Simulation summary

| Crystal | Space group | System | Functional | Remark | Result |
|---|---|---|---|---|---|
| Pb2Mo | #180 | (0001) surface, film 15.1 angstroms in thickness | PBE | doubtful: it includes the strain energy of another functional's geometry | surface energy σ 0.5 J/m² |
| AlGa4InN6 | #8 | (010) surface, film 4.9 angstroms in thickness | PBE0@PBE | - | electron affinity 3.8 eV |
| LuBa2Cu3O6 | P4/mmm | (101) surface, 10.9 Å film | r2SCAN | - | N(E) within ~0.2 eV of E_F 0.320 states/eV per atom |
| ordered Sn0.2Si0.8C | #160 | Ga atom occupying a Si lattice site (Ga_{Si}) (site 2 of 4), 1 in every 12 substituted | PBEsol | doubtful | net spin magnetic moment per cell 0.003 μB; largest local magnetic moment (spin contribution) 0.000 μB |
| Sn2TiS6 | #12 | free-standing 2D crystal, 1 monolayer | PET-OMat-S+D3(BJ) (machine-learned potential) | - | formation energy per atom -0.7 eV/atom |
| Pt3Co2Rh | #123 | (101) surface, film 5.3 angstroms in thickness | PBE | - | average nearest-neighbor distance 2.481 angstrom; vertical distance between the film's topmost and bottommost nuclei 4.023 angstrom; closest atom–atom distance 2.245 angstrom |
| Ge3SnSi2N8 | #5 | - | r2SCAN | - | conduction-band effective mass 0.28 mₑ |
| Sc2InN3 | I4/mmm | neutral In vacancy, 30-atom cell | HSE06 | doubtful: the moment doesn't fit the electron count, so bands are partly filled on this k-mesh | theoretical largest energy gap near the Fermi level 1.231 eV; theoretical HOMO-LUMO gap 0.000 eV; net spin magnetic moment per cell 1.748 μB; largest local magnetic moment (spin contribution) 0.137 μB |